Ba2PdZn7 in P-4m2 by DFT (r2SCAN) => nearest neighbours (Pd–Zn) 2.58 Å, nearest neighbours (Zn–Zn) 2.58 Å, nearest neighbours (Ba–Zn) 3.46 Å
C₁₈H₁₅BrF₃NO in #1 by r²SCAN+rVV10 => nearest neighbours (H–N) 1.02 Å, nearest neighbours (C–H) 1.08 Å, nearest neighbours (C–O) 1.23 Å, nearest neighbours (C–C) 1.33 Å, nearest neighbours (C–F) 1.34 Å, nearest neighbours (C–Br) 1.90 Å
CrAu5 in Cmmm by DFT (r2SCAN) => nearest neighbours (Au–Au) 2.85 Å, nearest neighbours (Cr–Au) 2.85 Å
YRhSn in P-62m by DFT (r2SCAN) => nearest neighbours (Rh–Sn) 2.75 Å, nearest neighbours (Y–Rh) 2.98 Å
Tl₂CaPaS₄ in #10 by r²SCAN+rVV10 => nearest neighbours (Pa–S) 2.68 Å, nearest neighbours (Ca–S) 2.82 Å, nearest neighbours (Tl–S) 3.17 Å
Cs₂Pb₂SeS₂ in #12 by r²SCAN+rVV10 => nearest neighbours (Pb–S) 2.70 Å, nearest neighbours (Pb–Se) 2.75 Å, nearest neighbours (Cs–S) 3.50 Å
FrMnTe₂ in #15 by r²SCAN+rVV10 => nearest neighbours (Mn–Te) 2.63 Å, nearest neighbours (Fr–Te) 3.94 Å
LaSnH in #63 by DFT (r2SCAN) => nearest neighbours (La–H) 2.50 Å, nearest neighbours (Sn–Sn) 2.85 Å
RhZn₃ in #139 by DFT (r2SCAN) => nearest neighbours (Rh–Zn) 2.59 Å, nearest neighbours (Zn–Zn) 2.59 Å
Cs₃OBr in #194 by r²SCAN+rVV10 => nearest neighbours (Cs–O) 2.78 Å, nearest neighbours (Cs–Br) 3.86 Å
TlCa₂PuBr₈ in #10 by r²SCAN+rVV10 => nearest neighbours (Ca–Br) 2.84 Å, nearest neighbours (Pu–Br) 2.85 Å, nearest neighbours (Tl–Br) 3.17 Å
CaAg2In5 in Immm by DFT (r2SCAN) => nearest neighbours (Ag–In) 2.73 Å, nearest neighbours (Ca–Ag) 3.37 Å
La₃Ag₄In₂ in #12 by DFT (r2SCAN) => nearest neighbours (Ag–In) 2.82 Å, nearest neighbours (Ag–Ag) 2.83 Å, nearest neighbours (La–Ag) 3.21 Å
ordered ZnGa₀.₅Al₄.₅ in #123 by DFT (r2SCAN) => nearest neighbours (Zn–Al) 2.79 Å, nearest neighbours (Al–Al) 2.80 Å, nearest neighbours (Ga–Al) 2.82 Å
LaRu₂SiAs in #107 by DFT (r2SCAN) => nearest neighbours (Ru–Si) 2.37 Å, nearest neighbours (Ru–As) 2.45 Å, nearest neighbours (La–As) 3.27 Å
RbPbMnCl5 in C2/c by r²SCAN+U+rVV10 => nearest neighbours (Mn–Cl) 2.36 Å, nearest neighbours (Pb–Cl) 2.77 Å, nearest neighbours (Rb–Cl) 3.16 Å